[rev-vdW-DF2//r2SCAN+rVV10] Cl-terminated Ge(100)-(2×1) (one Cl per dimer atom), etch step (*Ge)2(*GeCl)GeCl + H2O(g) → (*Ge)2(*GeCl)Ge(OH) + HCl(g) (H2O replacing Cl), in-plane cell area of 1.28 nm² (remark: r2SCAN+rVV10 missed its lab check on barriers): reverse barrier height measured from the adsorbed product state = 0.00 eV
[HSE06] O vacancy in the interfacial region of orthorhombic HfO2(100) on amorphous SiO2, 0.3 Å into the orthorhombic HfO2 from interface 1, total charge +2, reaction: H in the O vacancy + H on a nearby anion → the vacancy + H2 (remark: one path at one site in one model; an end point may not be fully relaxed; more than one step, with one saddle converged; the path dips below its end; not checked against measurements): activation energy of the reverse reaction = 0.50 eV